DFT results

Crystal  Symmetry  Functional  Shrinkage by the RPA [%]
Ag3GaI6  C2  derived from r²SCAN and from the RPA on the volume (on r²SCAN's orbitals)  5.2